Sr₅InAl₈ intermetallic [#166] was studied in EV93, where its density of states within about 0.4 eV of the Fermi level equals 0.449 states/eV per atom.

Within HSE06+D3(BJ), the Pd_Pt defect in 1T-platinum disulfide (1 in every 9 substituted) (remark: doubtful: it relaxed to a cell whose proportions differ from the given one's by over 8%) is found to have a calculated widest gap near the Fermi level of 0.368 eV and a calculated gap between filled and empty levels of 0.368 eV. Experiment gives undoped PtS2 (P-3m1) a band gap of 0.95 eV (layer-type structure).

Within r2SCAN+rVV10, a neutral Nb-on-I antisite in NbVI6 [P-31m] (24-atom cell, from the pure elements) is found to have a formation energy of 4.1 eV.

Within MACE-MPA-0 (machine-learned potential), the (110) surface of Sc5Ni4Zn [P4/mmm] (8.9 Å film) is found to have a surface energy of 1.1 J/m2.

Within HISS, the (11-20) surface of Pb4CdS3Se2 [R3m] (4.2 Å film) is found to have a calculated smallest direct gap of 2.845 eV.

HfNbTi₂O₈ (hafnium niobium titanium oxide) [#71] was studied in TM, where its density of states within about 0.4 eV of the Fermi level equals 0.368 states/eV per atom, its spin polarisation near the Fermi level equals 44.75 % and its largest spin moment on one atom equals 0.311 μB.

Within HSE06, the P_S defect (3-fold site) in Cr₂Ag₂SiS₆ [#12] (1 in every 18 substituted) (remark: not the ground state) is found to have a calculated widest gap near the Fermi level of 0.692 eV, a calculated gap between filled and empty levels of 0.692 eV, a net spin moment of the cell of 17 μB and a largest spin moment on one atom of 3.035 μB.

The V_Sb (q = 0) defect in Y₅Ir₂Sb (yttrium iridium antimonide) [#69] (32-atom host supercell, chemical potentials taken from the elemental phases) was studied in PET-MAD-S 1.6 (machine-learned potential), where its formation energy equals 3.3 eV.

The V_Ni (q = 0) defect (next to 2 In, 6 Ni, 2 Sb and 1 Sn) in Ni₆In₂SnSb (nickel indium tin antimonide) [#25] (30-atom host supercell) was studied in OFR2, where its density of states within about 0.4 eV of the Fermi level equals 0.610 states/eV per atom.

CuBi₃GeSe₇ [#173] was studied in MACE-MPA-0 (machine-learned potential), where its formation energy equals -0.3 eV/atom.

Within PET-MAD-S 1.6 (machine-learned potential), the (100) face of ordered CdS₀.₈Se₀.₂ [#82] (t_film = 9.3 Å) is found to have a surface energy of 0.8 J/m2.

The (100) surface of NbSiSb [P4/nmm] (3.6 Å film) was studied in r2SCAN+SOC, where its density of states within about 0.2 eV of the Fermi level equals 1.074 states/eV per atom.

Within vdW-DF3-opt2, the Nᵢ (q = 0) defect in Mg₁₄GaSn intermetallic [#187] (32-atom host supercell) is found to have a density of states within about 0.4 eV of the Fermi level of 0.407 states/eV per atom.

Hg₂Cd₂STe₃ [#160] was studied in PBEsol, where its lowest optical phonon at the zone centre (negative if imaginary) equals 18.03 cm⁻¹.

CsTlCu2Ti2Se6 [Pm] was studied in Hartree-Fock, where its median energy of the optical transitions equals 11.03 eV.

Within r2SCAN+rVV10, Sn₄SbAs₃S₂Te₈ [#8] (remark: doubtful: it includes the strain energy of another functional's geometry) is found to have an energy of mixing from Sn2Sb2STe4 and Sn2As2STe4 in the P-3m1 structure of 2.354 meV/atom.